orthorhombic Mg3IrCu in Cmcm, #63, (010) facet, 16.4 Å film by PET-OMat-S (machine-learned potential) => surface formation energy 0.52 J/m²
orthorhombic CuAsSe in Pnma, #62, (100) facet, 17.4 Å film by optB88-vdW (remark: doubtful: it includes the strain energy of another functional's geometry) => surface formation energy 0.53 J/m²
Co3Ni2Si5 in P4/mmm, (110) surface, 7.9 Å film by DFT-HSE06 (remark: doubtful: it includes the strain energy of another functional's geometry) => surface formation energy 0.78 J/m²
Nb3Au2 in I4/mmm, (110) surface, 4.8 Å film by r²SCAN+SOC (remark: doubtful: it includes the strain energy of another functional's geometry) => surface formation energy 1.73 J/m²
tetragonal Mg2Ir2Si in P4/mbm, #127, (100) facet, 12.2 Å film by r²SCAN+SOC => surface formation energy 1.88 J/m²
tetragonal Y2ScIn2 in P4/mbm, #127, (100) facet, 15.6 Å film by DFT (LDA) (remark: doubtful: it includes the strain energy of another functional's geometry) => surface formation energy 1.46 J/m²
trigonal Pt3Pd2Zn4 in P-3m1, #164, (11-20) facet, 6.4 Å film by DFT-HSE06 (remark: doubtful: it includes the strain energy of another functional's geometry) => surface formation energy 1.38 J/m²
orthorhombic BaAsF in Cmcm, #63, (001) facet, 6.5 Å film by optPBE-vdW (remark: doubtful: it includes the strain energy of another functional's geometry) => surface formation energy 0.60 J/m²
monoclinic Sc3GeTe2 in C2/c, #15, (010) facet, 12.0 Å film by SOGGA (remark: doubtful: it includes the strain energy of another functional's geometry) => surface formation energy 1.46 J/m²
Ni3Cu4 in C2/m, (100) surface, 8.2 Å film by DFT-PBEsol => surface formation energy 2.11 J/m²
PtNiZn3 in C2/c, (001) surface, 8.6 Å film by DFT-PBEsol => surface formation energy 1.41 J/m²
tetragonal IrNi3CuAl5 in P4mm, #99, (110) facet, 8.2 Å film by DFT (LDA) (remark: doubtful: it includes the strain energy of another functional's geometry) => surface formation energy 2.04 J/m²
monoclinic Ca2N2S in C2/c, #15, (010) facet, 7.7 Å film by DFT-PBEsol => surface formation energy 0.73 J/m²
tetragonal Ti2In5 in P4/mbm, #127, (100) facet, 9.9 Å film by DFT (LDA) (remark: doubtful: it includes the strain energy of another functional's geometry) => surface formation energy 1.40 J/m²
PdAuAg4 in C2/m, (010) surface, 8.1 Å film by DFT-r2SCAN => surface formation energy 1.13 J/m²
tetragonal Fr2HgF2Cl2 in I4/mmm, #139, (100) facet, 9.9 Å film by optPBE-vdW (remark: doubtful: it includes the strain energy of another functional's geometry) => surface formation energy 0.28 J/m²